Nb4TiN5 in I4/mmm, (110) surface, 4.4 Å film by DFT-PBE -> density of electronic states g(E) within roughly 0.2 eV on either side of the Fermi level 0.608 states/eV per atom